compound  space group  case  method  remark  S (q = -1, from the q = -2 geometry)  effective phonon energy at charge -1, -1/-2 configuration coordinate [meV]  S (q = -2, from the q = -1 geometry)  effective phonon energy at charge -2, -1/-2 configuration coordinate [meV]
MgO  Fm-3m  Pt on Mg's site, net spin 1 μB at charge -1 and 0 μB at charge -2  HSE06 hybrid DFT  one vibration describes it poorly; such values missed their lab check  130  16  91  18